| Crystal | Space group | Method | E_form [eV atom⁻¹] |
|---|---|---|---|
| CaLa4Te5 | I4/mmm | r2SCAN+rVV10 | -1.84 |
| ScNi2Ge | Cmcm | r²SCAN | -0.59 |
| Ba2Pt3IrO12 | C2/m | r²SCAN | -1.22 |
| KIn2NpI6 | R3 | r2SCAN+U | -1.12 |
| Zr2IrAl3 | P63/mmc | r²SCAN | -0.84 |
| RbNaCeS3 | P21/m | r2SCAN+rVV10 | -1.75 |
| Pt2CuAg | R-3m | r²SCAN | -0.13 |
| Rh2IrZn9 | P-1 | r²SCAN | -0.26 |
| Mg2HfPd3 | Cmmm | r²SCAN | -0.70 |
| W4SiB | P4/mcc | r²SCAN | -0.18 |
| RbNa2CrF6 | P2_1/c | r2SCAN+U | -3.05 |
| Ag3In8Ga | Pm-3m | r²SCAN | -0.05 |